Calculations on ScInAl$_{2}$N$_{4}$ in R3m, no. 160 with PET-MAD-S 1.6 (machine-learned potential) yield a bulk modulus K of 229 GPa. Calculations on B2 LiAg with PBE yield a bulk modulus K of 42 GPa. Calculations on AgCuSn in F$\bar{4}$3m, no. 216 with r2SCAN yield a bulk modulus K of 88 GPa. With PET-OMAD-S (machine-learned potential), we obtain for NbWMo2 in Fm-3m a bulk modulus K of 244 GPa.